First-principles data

We ran PBEsol on NbMn (Cmmm) and found that its total magnetic moment per atom is 0.25 Bohr magnetons per atom.

We ran PBE+U on FeCs2P2O7 (Cc) and found that its total magnetic moment per atom is 0.00 Bohr magnetons per atom.

When VKRbO3 (Cmcm) is calculated with r²SCAN, the total magnetic moment per atom is 0.17 Bohr magnetons per atom.

When Fe3TlTe3 (P63/m) is calculated with LDA, the total magnetic moment per atom is 0.87 Bohr magnetons per atom.

When a 2D form of chromium oxybromide (-1.5% biaxial strain in its plane) is calculated with PBE, the total magnetic moment per atom is 1.00 Bohr magnetons per atom.

When FeNbO3F2 (Cmcm) is calculated with r²SCAN, the total magnetic moment per atom is 0.00 Bohr magnetons per atom.

When PtPd4Fe5 (P4/mmm) is calculated with optB88-vdW, the total magnetic moment per atom is 1.62 Bohr magnetons per atom.

We ran LDA on Sn2Mn3V3 (Amm2) (+1.6% biaxial strain in the (001) plane) (remark: doubtful) and found that its total magnetic moment per atom is 0.42 Bohr magnetons per atom.

When CoFe2Pd (P-6m2) is calculated with LDA, the total magnetic moment per atom is 1.77 Bohr magnetons per atom.

When Fe9SrAs3P2 (P6_3/mmc) is calculated with PBE, the total magnetic moment per atom is 0.00 Bohr magnetons per atom.

When GaMn3Li2O8 (R-3m) (at 16 GPa) is calculated with r²SCAN, the total magnetic moment per atom is 0.57 Bohr magnetons per atom.

When FeMnSb (P-62m) (on the lattice of MnFeAs) is calculated with r²SCAN, the total magnetic moment per atom is 1.52 Bohr magnetons per atom.

When rhombohedral Co17Th2 is calculated with LDA, the total magnetic moment per atom is 1.16 Bohr magnetons per atom. In experiments on it, the saturation moment per atom is 1.27 μB (Th2Zn17 type, 0 K).

We ran LDA on Ag3Co (P-6m2) and found that its total magnetic moment per atom is 0.43 Bohr magnetons per atom.

We ran PBE on NiIrSr2O6 (I4/m) and found that its total magnetic moment per atom is 0.49 Bohr magnetons per atom.

When NiNa2GeO4 (P-3m1) is calculated with PBEsol, the total magnetic moment per atom is 0.11 Bohr magnetons per atom.